Compound	Case	Theory	Calculated bandgap energy [eV]
SSb$_{2}$Sc$_{2}$Te$_{5}$	sheet	HSE06 hybrid DFT	1.4